Computed values

PBEsol predicts that the (11-20) surface of RhPt (R-3m) (9.5 Å film) has a surface energy of 2.51 J/m².

HSE06@PBE predicts that a neutral Br vacancy (site 3 of 3) in KH2OBr3 (Pc) (28-atom cell) has a calculated gap between filled and empty levels of 2.026 eV, a net spin moment of the cell of 1 μB and a largest spin moment on one atom of 0.323 μB.

PBE gives Al substituting for Ge (Al(Ge)) (site 6 of 6) in Ge6S3Se2Te (P3m1) (16.7% Al substitution) a calculated gap between filled and empty levels of 0.000 eV.

LDA predicts that TaNb4VN6 (P-6) has a density of states within about 0.4 eV of the Fermi level of 0.215 states/eV per atom and an energy of mixing from Ta5VN6 and Nb5VN6 in the P-6 structure of 1.006 meV/atom.

HSE06@PBE gives a (11-20)-oriented surface of Cd3S2Se (P3m1) (4.3 Å slab) a calculated smallest direct gap of 2.866 eV.

PBEsol gives AlScBaB2O7 (R3) a calculated band gap of 4.50 eV.

In experiments on CdTe (F-43m), the ionisation energy is 5.9 eV (photoemission threshold). PBE+D3(BJ) predicts that a (11-20)-oriented surface of wurtzite cadmium(II) telluride (P6_3mc) (7.0 Å slab) has an ionization potential of 5.46 eV.

PBEsol predicts that Bi substituting for S (Bi(S)) in HgCdSSe (Pmm2) (1 of 8 replaced) has a lattice constant a of 4.295 Å, a lattice constant b of 4.286 Å, a lattice constant c of 5.940 Å, a mean distance from the doped site to its 4 nearest neighbours of 2.803 Å and a change in volume per atom of 2.317 %.

PBE gives a neutral Ga vacancy in InGaO3 (R3c) (40-atom cell, from the pure elements) a defect formation energy of 8.44 eV.

HSE06 predicts that a (11-20)-oriented surface of MgLiH3 (R3c) (5.0 Å slab) has an electron affinity of 1.91 eV.

LDA gives a (100)-oriented surface of aluminum orthovanadate (I-4m2) (7.4 Å slab) (remark: doubtful: it includes the strain energy of another functional's geometry) a surface energy of 0.56 J/m².

PBE+D3(BJ) predicts that a sheet of ZrTiS6 (Pm) (1 layer) has a cleavage energy of 0.43 J/m².